Computed values

| Compound | Symmetry | Method | Highest infrared-active longitudinal optical mode frequency [cm^-1] |
|---|---|---|---|
| tetragonal InAgGeSe4 | I-4 | r2SCAN and r2SCAN+rVV10 | 289 |
| tetragonal VLi2F6 | P4_2/mnm | r2SCAN+U and HSE06 | 724 |
| monoclinic Hf3Mn2S8 | C2/m | r2SCAN and PBEsol+U | 367 |
| rhombohedral HfBi2CaO6 | R3 | r²SCAN | 660 |
| tetragonal Ca2BaSbAs | P4mm | r2SCAN and r2SCAN+rVV10 | 286 |
| orthorhombic lanthanum aluminium oxide (LaAlO3) | Cmcm | r²SCAN | 904 |
| tetragonal dysprosium chromate(V) (DyCrO4) | I4_122 | r2SCAN+U and HSE06 | 948 |
| phenakite (beryllium orthosilicate) | - | r²SCAN | 1122 |